DFT results

crystal  space group  system  functional  remark  surface energy [J/m2]  experimental value
orthorhombic ordered Zr₀.₅Ti₀.₅Sn  Pmn2₁, orthorhombic  (100) facet, t_film = 4.2 Å  PBEsol  -  1.26  -
ZrTiSi2  Pmn21  (100) surface, 5.5 Å film  r2SCAN  doubtful: it includes the strain energy of another functional's geometry  1.89  -
Cu2Zn  C2/m  (100) surface, 7.9 Å film  PBE  -  1.26  -
orthorhombic Y₂AlSi₂  Immm, orthorhombic  (100) facet, t_film = 8.1 Å  PBEsol  -  1.58  -
trigonal ordered Mg₀.₅Hg₀.₅O  P3m1, trigonal  (112̄0) facet, t_film = 10.1 Å  PBE  doubtful: it includes the strain energy of another functional's geometry  0.78  -
orthorhombic AgCu₂Sn  Cmcm, orthorhombic  (001) facet, t_film = 6.6 Å  PBEsol  -  1.00  -
cubic NiAs₂  Fm3̄m, cubic  (111) facet, t_film = 6.7 Å  MACE-MPA-0 (machine-learned potential)  -  0.34  -
orthorhombic ordered Hf₀.₂Zr₀.₈N  Immm, orthorhombic  (010) facet, t_film = 6.8 Å  vdW-DF  doubtful: it includes the strain energy of another functional's geometry  1.41  -
trigonal ordered In₀.₅Ga₀.₅N  P3m1, trigonal  (112̄0) facet, t_film = 10.1 Å  PBEsol  -  1.36  -
trigonal GaAlNP  P3m1, trigonal  (112̄0) facet, t_film = 5.2 Å  PBEsol  -  0.81  -
cubic GdS  Fm3̄m, cubic  (110) facet, t_film = 5.9 Å  r2SCAN  not the ground state; doubtful: it includes the strain energy of another functional's geometry  1.11  -
cubic NiAg  Pm3̄m, cubic  (110) facet, t_film = 4.2 Å  PBE  doubtful: it includes the strain energy of another functional's geometry  1.22  -
Ti3CoPd2Ge3  Amm2  (010) surface, 11.5 Å film  WC  doubtful: it includes the strain energy of another functional's geometry  2.19  -
trigonal SnGe₂SeTe₂  P3m1, trigonal  (112̄0) facet, t_film = 8.3 Å  PET-OMAD-S (machine-learned potential)  -  0.30  -
monoclinic ordered Ta₀.₅Nb₀.₅C  C2/m, monoclinic  (010) facet, t_film = 14.2 Å  PET-OMat-S (machine-learned potential)  -  2.80  -
rhombohedral GeTe  -  (112̄0) facet, t_film = 12.5 Å  MACE-MPA-0 (machine-learned potential)  -  0.26  -
Hg4CdSeTe4  R3m  (11-20) surface, 9.1 Å film  PBEsol  -  0.17  -
orthorhombic ordered NiGe₀.₅Si₀.₅  Pmc2₁, orthorhombic  (010) facet, t_film = 17.2 Å  revPBE  doubtful: it includes the strain energy of another functional's geometry  1.89  -
wurtzite InSb  -  (101̄0) facet, t_film = 16.1 Å  MACE-MPA-0 (machine-learned potential)  -  0.37  -
monoclinic CoNiGeSi  P2₁, monoclinic  (100) facet, t_film = 4.6 Å  LDA  doubtful: it includes the strain energy of another functional's geometry  1.52  -
delafossite AgCrO₂  R3̄m, rhombohedral  (101̄0) facet, t_film = 4.4 Å  PBE  not the ground state  1.73  -
alpha-Zr  P63/mmc  (10-11) surface, 9.9 Å film  r2SCAN  doubtful: it includes the strain energy of another functional's geometry  1.72  Zr (α (hcp), P63/mmc): mean surface energy 1.9 J/m²
zinc-blende ZnS  -  (110) facet, t_film = 3.9 Å  LAK  doubtful: it includes the strain energy of another functional's geometry  0.46  -
rhombohedral Sb  R-3m  (0001) surface, 18.4 Å film  PBE  doubtful: it includes the strain energy of another functional's geometry  0.11  -